DFT results

carbon vacancy near the interface of SiO2 with the two polar faces of 4H-SiC in model 3, 3.2 Å into 4H-SiC from interface 2 (C face, (000-1), 4H-SiC/SiO2), site bonded to 4 Si; TASK (remark: one site in one model; a metastable level in HSE06; a nearby site is lower; a lower state of another sort isn't counted; includes a wider rearrangement of the stack; involves a charge that breaks a bond of the interface's own; the same calculation in HSE06 missed its lab check); trap energy E_T − E_V for the +1/0 transition, with E_V of 4H-SiC: 0.75 eV